Calculated properties

crystal, symmetry, case, functional, remark, result
Fe2Ni5Pd5, Pmm2, Pmm2 order with 38% unlike pairs, BEEF-vdW, -, mean density of states in a window of roughly ±0.4 eV centred on E_F 1.008 states/eV per atom; spin polarization ratio near the Fermi energy -63.55 %; largest on-site spin moment 3.135 μB
CuCo3Zr8, "C222, #21", "biaxially strained by +1% in the (010) plane, cell otherwise fixed", vdW-DF2, -, mean density of states in a window of roughly ±0.4 eV centred on E_F 1.391 states/eV per atom; strain energy 2.606 meV/atom; average in-plane stress (tensile positive) 2.076 GPa
Zr8SiC3, "R-3m, #166", -, MS2, -, mean density of states in a window of roughly ±0.4 eV centred on E_F 0.520 states/eV per atom
SrCu2O3, Pmmn, -, MS0, -, mean density of states in a window of roughly ±0.4 eV centred on E_F 0.292 states/eV per atom
PdFeBaP2, "F222, #22", -, HSE06, -, mean density of states in a window of roughly ±0.4 eV centred on E_F 0.356 states/eV per atom; largest on-site spin moment 3.254 μB
hcp Si, -, -, r2SCAN, -, mean density of states in a window of roughly ±0.4 eV centred on E_F 0.368 states/eV per atom
Pd3Mg7, Im-3m, on the lattice of Pd3In7, AM05, doubtful, mean density of states in a window of roughly ±0.4 eV centred on E_F 0.388 states/eV per atom
Cu4As6N12O, I-43m, at 3 GPa, PBEsol, -, mean density of states in a window of roughly ±0.4 eV centred on E_F 0.566 states/eV per atom; spin polarization ratio near the Fermi energy -16.19 %; largest on-site spin moment 0.281 μB